We ran r2SCAN meta-GGA on an O atom (bonded to 2 Ga and 1 Zn; 2.85 Å from the defect) at an O vacancy holding two H (charge 0; as two H on metals; the missing O was bonded to 2 In and 2 Zn; nearest metals In at 1.9 Å, In at 2.2 Å, Zn at 2.3 Å, Zn at 2.3 Å and Ga at 3.4 Å) in reduced-density amorphous InGaZnO4 (ρ = 5.24 g cm⁻³) (remark: such values missed their lab check; a learned potential made the glass) and found that its quadrupole coupling C_Q of ¹⁷O is 4.45 MHz and its field-gradient asymmetry η is 0.74.